First-principles data

Compound	System	Method	Ru–As distance to the 4 nearest As neighbors [Å]	k<sub>stretch</sub>(Ru–As) for the 4 nearest As atoms [eV/Å²]
zinc blende aluminum arsenide	Ru<sub>Al</sub> center, charge +1	DFT (r2SCAN)	2.39	8.8